DFT results

r2SCAN meta-GGA gives Hf substituting for La in monoclinic LaTaO4 (P21/c) (1 in 4) a lattice parameter along the a axis of 7.689 Å, a b lattice parameter of 5.441 Å, a c of 7.697 Å, an average distance from the dopant site to its 8 nearest neighbors of 2.360 Å and a relative change in volume per atom of -3.524 %. r2SCAN meta-GGA gives In2Ga4As5Sb (C2, #5) a lattice parameter along the a axis of 17.61 Å, a b lattice parameter of 5.904 Å and a c of 5.893 Å. r2SCAN meta-GGA gives BaIr2O6 (P-31m, #162) a lattice parameter along the a axis of 5.317 Å and a c of 5.542 Å. HSE06 hybrid DFT gives Cl substituting for O (6-fold site) in Ca4O3F2 (C2/m) (1 in 9) a lattice parameter along the a axis of 11.77 Å, a b lattice parameter of 3.411 Å, a c of 8.862 Å, an average distance from the dopant site to its 6 nearest neighbors of 2.761 Å and a relative change in volume per atom of 4.938 %. r2SCAN meta-GGA gives Cu2HfAs2 (P-3m1) a lattice parameter along the a axis of 3.924 Å and a c of 6.350 Å. r2SCAN meta-GGA gives the P_Te defect (next to 2 Hg and 2 Mg) in ordered Mg0.4Cd0.4Hg0.2Te (Cm, #8) (1 in every 15 substituted) a lattice parameter along the a axis of 7.904 Å, a b lattice parameter of 22.90 Å, a c of 4.587 Å, an average distance from the dopant site to its 4 nearest neighbors of 2.491 Å and a relative change in volume per atom of -2.197 %. r2SCAN meta-GGA gives YBiSe (P4/nmm) a lattice parameter along the a axis of 4.264 Å and a c of 8.937 Å. DFT (PBEsol) predicts that the Ti_Hf defect (site 1 of 3) in Hf5Fe4Al (P4/mmm, #123) (1 in every 20 substituted) has a lattice parameter along the a axis of 3.098 Å, a c of 16.12 Å, an average distance from the dopant site to its 8 nearest neighbors of 2.639 Å and a relative change in volume per atom of -0.772 %. r2SCAN meta-GGA predicts that the Sb_Cd defect in ordered Mg0.5Cd0.25Zn0.25Te (I-42m, #121) (1 in every 4 substituted) has a lattice parameter along the a axis of 6.492 Å, a c of 25.29 Å and a relative change in volume per atom of 1.547 %. r2SCAN meta-GGA gives Zr5TiC6 (P-1, #2) a lattice parameter along the a axis of 3.294 Å, a b lattice parameter of 6.584 Å and a c of 7.361 Å. r2SCAN meta-GGA predicts that WAl3 (C2/m, #12) has a lattice parameter along the a axis of 16.35 Å, a b lattice parameter of 3.610 Å and a c of 8.300 Å. r2SCAN+rVV10 gives the Fe_Mo defect in ZrWMo2S8 (P-6m2, #187) (1 in every 6 substituted) a lattice parameter along the a axis of 3.270 Å, a c of 24.62 Å, an average distance from the dopant site to its 6 nearest neighbors of 2.335 Å and a relative change in volume per atom of -0.392 %. r2SCAN meta-GGA gives the Zn_Mn defect in MnFeAs (F-43m, #216) (1 in every 8 substituted) (remark: doubtful) a lattice parameter along the a axis of 5.647 Å, an average distance from the dopant site to its 4 nearest neighbors of 2.483 Å and a relative change in volume per atom of 3.219 %. r2SCAN meta-GGA predicts that Zr5Ga3O (P63/mcm, #193) has a lattice parameter along the a axis of 8.041 Å and a c of 5.710 Å. r2SCAN meta-GGA gives C substituting for B (5-fold site) in Sr3Rh8B6 (Fmmm) (1 in 12) a lattice parameter along the a axis of 5.567 Å, a b lattice parameter of 9.983 Å, a c of 17.03 Å, an average distance from the dopant site to its 5 nearest neighbors of 2.117 Å and a relative change in volume per atom of -0.336 %. r2SCAN meta-GGA predicts that the Ga_In defect in Sr2Pt4Zn3In (P-4m2, #115) (1 in every 4 substituted) has a lattice parameter along the a axis of 4.302 Å, a c of 10.82 Å, an average distance from the dopant site to its 4 nearest neighbors of 2.517 Å and a relative change in volume per atom of -0.964 %.